We ran r2SCAN+SOC on γ-brass In4Au9 (+3% biaxial strain in the (001) plane) and found that its mean density of states in a window of roughly ±0.4 eV centred on E_F is 0.258 states/eV per atom.
We ran r2SCAN meta-GGA on Sr3Ta2TiO9 (P-3m1) (-0.8% uniaxial strain along [11-20]) and found that its mean density of states in a window of roughly ±0.4 eV centred on E_F is 0.228 states/eV per atom, its energy relative to the unstrained structure is 0.610 meV atom⁻¹ and its σ_uniaxial (tensile > 0) is -1.913 GPa.
When simple hexagonal Si (P6/mmm, hexagonal) (started as Cmcm) is calculated with HSE06 hybrid DFT, the mean density of states in a window of roughly ±0.4 eV centred on E_F is 0.324 states/eV per atom and the relative energy vs. the P6/mmm polymorph is 0.00 meV atom⁻¹.
When RhIrMn3Se8 (Cm, monoclinic) (at 4 GPa) is calculated with HSEsol (remark: not the ground state; doubtful: this method may have relaxed the cell to another structure than the given one), the mean density of states in a window of roughly ±0.4 eV centred on E_F is 0.189 states/eV per atom, the DOS spin polarization near E_F is 81.68 % and the largest local magnetic moment (spin contribution) is 4.429 μB.